{"compound": "SrPbZr₂Se₆", "space_group": "Pmn2₁, No. 31", "method": "r²SCAN", "average distance between Pb and its 8 nearest neighbours [Å]": 3.267}
{"compound": "SrPb₃Cu₂O₄F₄", "space_group": "Amm2, No. 38", "method": "r²SCAN", "average distance between Pb and its 8 nearest neighbours [Å]": 2.597}